Simulation summary

Formula  Method  Remark  new Pt–P bond length in the first product [Å]  Mayer bond order of the new Pt-P bond in the first product  First product's Hirshfeld charge on platinum [e]
gas-phase conversion of PtF6 to Pt(PH2)F5 via protonolysis by PH3 with release of HF  ωB97X-D3(BJ)  a species has a lower, rearranged form; a species is a high-lying triplet, not what would really form  2.29  0.82  0.81